Simulation summary

| compound | case | functional | remark | ETS(covered) − ETS(clean), both relative to the gas phase [eV] |
|---|---|---|---|---|
| the reaction IrF* → Ir* + F* on Ir(211) precovered with 11.0 O per nm² | 1.09 nm² cell | r2SCAN+rVV10//rev-vdW-DF2 | the same calculation in rev-vdW-DF2 missed its lab check on clean surfaces' barriers; the barrier may be too high, as the path starts above the reactants' lowest state; the layer rearranges into a higher form than its reference, and a lower one may exist; the search may have missed a lower arrangement of the layer | 1.73 |
| the reaction Mo(CH2CHCH2)Cp(CO)2* → MoCp(CO)2* + CH2CHCH2* on Mo(110) precovered with 1.1 (Cp) per nm² | 1.75 nm² cell | r2SCAN+rVV10//rev-vdW-DF2 | the same calculation in rev-vdW-DF2 missed its lab check on clean surfaces' barriers; the saddle has no imaginary mode on a rigid slab; the clean surface's value is doubtful | 0.00 |
| the reaction Ru(C2H5)Cp(CO)2* + O* → Ru(CH3CH)Cp(CO)2* + OH* on Ru(0001) precovered with 7.5 O per nm² | 1.59 nm² cell | RPBE//rev-vdW-DF2 | the clean surface's cell may differ in width | 1.76 |
| the reaction Rh(acac)(CO)2* + O* → Rh(CH3C(O)CHC(CH2)O)(CO)2* + OH* on Rh(111) precovered with 7.6 O per nm² | 1.57 nm² cell, acac: acetylacetonate | RPBE//rev-vdW-DF2 | the layer rearranges into a higher form than its reference, and a lower one may exist; the search may have missed a lower arrangement of the layer; the clean surface's cell may differ in width | 3.24 |